Calculated properties

r2SCAN-D4//rev-vdW-DF2 run on solid Cu(C15H21N2)2 (C15H21N2 has SMILES CN=C(C=C(C)[N-]CC(C)C)c1ccccc1), molecular crystal, space group C2/c, 2 formula units per primitive cell (remark: the same calculation in rev-vdW-DF2 missed its lab check on differences between like compounds) finished: magnitude of the static lattice energy (vibrations neglected) = 164.1 kJ mol⁻¹, solid-to-gas enthalpy change at 298 K = 157.5 kJ mol⁻¹, D4 dispersion contribution to the static sublimation energy = 119.8 kJ mol⁻¹
LAK with a full core hole on r2SCAN geometries run on a-InGaZnO (In:Ga:Zn = 2:1:1), O atom (neighbours Ga at 2.01 Å (which has 5 O), In at 2.07 Å (5 O), In at 2.08 Å (6 O), Zn at 2.18 Å (5 O)), defect-free, quenched sample 2, rearranged to a lower form, 1 eV broadening, energy scale calibrated to ZnO's measured peak (remark: not checked against measurements; a learned potential made the glass) finished: O K-edge absorption cross section at the 1st of 3 peaks = 1.18 Mb, peak absorption cross section at the oxygen K edge (2nd peak out of 3) = 0.72 Mb, O K-edge XAS peak height (absolute cross section, 3rd of 3 peaks) = 0.56 Mb
HSE06 on r2SCAN+rVV10 geometries run on HfO2 in the tetragonal P42/nmc phase, clamped to the polar phase's (001) plane at -1% biaxial strain, in its own lowest orientation (remark: not checked against measurements) finished: calculated band-gap energy = 6.34 eV
RPBE//rev-vdW-DF2 run on reaction 3 CuAl2(s) + Al(CH3)3(g) → Al4C3(s) + 3 CuAl(s) + 9/2 H2(g) (remark: this method missed its lab check, putting depositions too far uphill) finished: reaction energy (electronic) = 1.31 eV, Gibbs reaction energy at 200 °C, all gases at 1 bar each = -0.74 eV, Gibbs reaction energy at 300 °C, all gases at 1 bar each = -1.00 eV, Gibbs reaction energy at 400 °C, all gases at 1 bar each = -1.27 eV
B2GP-PLYP-D3(BJ)//ωB97X-D3(BJ) run on gaseous BOCl, name: chlorooxoboron (remark: not checked against measurements) finished: ionisation energy (vertical) = 12.85 eV, adiabatic IE = 12.45 eV, EA_ad = 0.11 eV, anion VDE = 1.76 eV
r2SCAN-D4//ωB97X-D3(BJ) run on the gas-phase dissociative electron attachment e⁻ + SnMe3(SiH3) → SnMe2(SiH3) + CH3⁻ (remark: not checked against measurements) finished: thermochemical onset at 0 K = 2.75 eV
rev-vdW-DF2 run on copper (111) surface with adsorbed NO, 0.9 nm² cell finished: work function at a coverage of 14.4 per nm² = 6.16 eV, q_Bader per adsorbate (average, 14.4 nm⁻²) = -0.36 e, work function at a coverage of 17.7 per nm² = 5.83 eV, q_Bader per adsorbate (average, 17.7 nm⁻²) = -0.22 e
ωB97X-D3(BJ) run on the reactant complex of the gas-phase ligand exchange WCl5 + SiH3N(CH3)2 → W(N(CH3)2)Cl4 + SiH3Cl, doublet finished: Si–Cl separation for the bond created by the reaction = 3.03 Å, Mayer bond order of the Si–Cl bond formed in the reaction = 0.08
CCSD(T)//ωB97X-D3(BJ) run on gas-phase electron-impact dissociative ionization e + NbFCl3 → NbCl3⁺ + F + 2e (remark: not checked against measurements) finished: thermochemical onset at 0 K = 13.56 eV
detailed balance with unit sticking on rev-vdW-DF2 run on CH3F adsorbed on Si-terminated MnP-type RhSi(011) (axes b < a < c) (remark: this method missed its lab check on binding energies) finished: base-10 logarithm of the desorption rate constant in s⁻¹ at 200 °C = 11.8, base-10 logarithm of the desorption rate constant in s⁻¹ at 300 °C = 12.1, base-10 logarithm of the desorption rate constant in s⁻¹ at 400 °C = 12.4
r2SCAN+rVV10 run on (101)-oriented alpha-cristobalite SiO2 with 4.9 Q3 Si-OH surface sites per nm², band of the Si-O stretch of OH bonded to Si (mixed with the motion of the slab's own bonds; 2 modes per cell) at the reacting site after the step Hf-O-H* + SiCl4 → Hf-O-SiCl3* + HCl (earlier: HfCl4 binds at O-H and loses Cl as HCl, then H2O replaces the grafted group's Cl with OH, releasing HCl (three times)), 1.6 nm² cell (remark: the product may have lower forms) finished: mean bond distance of the stretching bonds = 1.616 Å, interatomic force constant along the bond axis, from the Cartesian Hessian = 28.0 eV/Å², contribution of the assigned motion to the band = 61 %
DFT-r2SCAN run on antipolar orthorhombic (Pbca) ZrO2 with La on 12.5% of the cation sites and compensating vacancies on 3.12% of the O sites, with the dopants clustered on neighbouring sites, stress-free, Zr28La4O62 cell (remark: not checked against measurements; the polar phase is strongly distorted) finished: energy referenced to the polar Pca21 structure = -13.0 meV per formula unit
DD-PBE0 run on one extra H2O molecule (intact or dissociated into two OH groups) in low-density a-InGaZnO4 (5.53 g/cm³), mean over sites beside voids (remark: a learned potential made the glass; not checked against measurements, and a related check on crystals missed) finished: dissociation energy ΔE_diss (intact molecule → two hydroxyls) = -0.39 eV
LAK + Landauer transport run on interstitial O at the asymmetric 61.9° grain boundary (1 -5 5)/(-7 -1 1) (Σ17) in fluorite CoSi2, site ranked 26 of 77 from the most stable by a learned potential, 0.99 solute atoms per nm² (remark: the same calculation in r2SCAN missed its lab check on pure metals' clean boundaries; may depend on the cell's size; may not be converged) finished: RA_doped − RA_clean = 0.080 fΩ m², specific resistance (resistance × area) = 3.16 fΩ m², mean electron reflection probability for incidence from the (1 -5 5) grain = 71.6 %, mean electron reflection probability for incidence from the (-7 -1 1) grain = 71.2 %, Landauer conductance per unit area = 0.2257 ×10¹⁵ S/m²
B2GP-PLYP-D3(BJ)//ωB97X-D3(BJ) run on gas-phase dissociative electron attachment e⁻ + PEt3 → PEt2⁻ + C2H5 (remark: not checked against measurements) finished: thermochemical onset at 0 K = 2.23 eV
DFT (LDA) run on Y+Nb co-substituted Hf0.5Zr0.5O2 with the tetragonal P42/nmc structure (cation-site fractions: 12.5% Y, 12.5% Nb), stress-free, one quasi-random Hf12Zr12Y4Nb4O64 cell (remark: not checked against measurements) finished: calculated band-gap energy (counting any defect levels) = 3.25 eV